Calculated properties

Within r2SCAN+rVV10, an antiparallel CdI₂-type CaCl₂ bilayer sliding from AbC AcB to AbC BaC stacking (sites lettered from the bottom, anions in capitals) (remark: not checked against measurements) is found to have a 2D elastic constant C11 of one layer of 27.6 N/m and a 2D elastic constant C12 of one layer of 5.2 N/m.